First-principles data

transition-state theory on ωB97M-V//r2SCAN+rVV10 with a CCSD(T) cluster correction predicts that the etch step (*O)2SiF(OH) + HCl(g) → (*O)2SiClF + H2O(g) (HCl replacing OH) on a-SiO2 with 4.1 OH/nm² (four-coordinate silicon site, initial bond distances 1.59 Å to fluorine and 1.59, 1.61 and 1.63 Å to oxygen, 1.45 nm² cell) (remark: r2SCAN+rVV10 missed its lab check on barriers; one patch of a glass that a learned potential made; one site of one small amorphous model; the reference surface relaxed to a lower form; the surface is metastable, as it has a lower form) has a log10 of the rate coefficient in s⁻¹ for crossing the activation barrier from the adsorbed state, 25 °C of -6.3 and a log10 of the rate coefficient in s⁻¹ for crossing the activation barrier from the adsorbed state, 250 °C of 1.6.